crystal; symmetry; case; functional; remark; result
SbSe₂; No. 12; -; HSE06+D3; -; theoretical Eg^dir 1.424 eV
Ca₂CrTaO₆; No. 12; neutral Cr monovacancy (V_{Cr}), 40 atoms per supercell; WC; not the ground state; "cell spin magnetic moment 6 μ_B; maximum site-projected spin moment 2.045 μ_B"
GaAl2AsSb2; I-4m2; -; PBEsol; -; "polycrystalline shear wave velocity 2.671 km s⁻¹; Debye temperature from elastic wave velocities 295.7 K"
BaCdOS; No. 186; -; SevenNet-0 (machine-learned potential); without LO-TO splitting; top zone-centre optical mode 436 cm-1
Ba₂Sr₂O₃; No. 35; -; PBE0; doubtful: it includes the strain energy of another functional's geometry; excess enthalpy over a mechanical mixture of P4̄3m Ba₄O₃ and P4̄3m Sr₄O₃ 11.18 meV/atom
ThCd₂; No. 191; -; r2SCAN; doubtful; "density of states N(E) averaged over approximately EF ± 0.2 eV 0.812 states/eV per atom; average vF 4.409 10⁵ m/s"
Sc5FeZn4; P4/mmm; (110) surface, 6.8 Å film; HSE12; -; "density of states N(E) averaged over approximately EF ± 0.2 eV 0.433 states/eV per atom; spin polarization near the Fermi level -4.91 %; maximum site-projected spin moment 2.789 μ_B"
K₂SnSeTe; No. 11; -; PET-OMAD-S (machine-learned potential); -; B0 15 GPa
TiV5Sb2; P-4m2; In substituting for Sb, 1 in 8; optB88-vdW; doubtful: it includes the strain energy of another functional's geometry; energy of substitution 1.12 eV
MnCo2Ru3; Amm2; -; SevenNet-l3i5 (machine-learned potential); -; "isotropic shear modulus μ (Hill approximation) 81.00 GPa; modulus of elasticity (Hill average) 208.1 GPa; frequency of the highest optical mode at Γ in the computed cell 298.1 cm-1; excess enthalpy over a mechanical mixture of Amm2 MnRu₅ and Amm2 MnCo₅ 69.91 meV/atom; Poisson's ratio (Voigt–Reuss–Hill average) 0.284; polycrystalline longitudinal sound velocity 5.070 km s⁻¹"
Cs₂Li₂SiO₄; No. 2; -; r2SCAN; -; heat of formation -2.41 eV per atom
Ni2GaP; P21/c; -; PBEsol; -; theoretical band gap Eg 0.00 eV